Simulation summary

C6H11N3O3 (P2_1, no. 4) was studied in hybrid DFT (HSE06), where its theoretical band gap equals 6.21 eV.